Computed values

Task: estimate the r²SCAN result for Ba$_{2}$Ta$_{2}$O$_{7}$ (Imma, No. 74).
Answer: volume 14.8 Å^3/atom

Q: What does HSE06 give for Sc$_{4}$AsSe$_{3}$ (Cmmm, No. 65) ((001)-plane biaxial strain: +3%)?
A: The volume is 21.1 Å^3/atom.

Q: What does LDA give for HfSe$_{2}$IBr (C2, No. 5) (remark: doubtful: it includes the strain energy of another functional's geometry)?
A: The formation energy from the elements is -1.15 eV/atom.

Q: What does rMGGAC give for AgH$_{4}$MoNSe$_{4}$ (I$\bar{4}$, No. 82)?
A: The computed bandgap energy is 1.25 eV.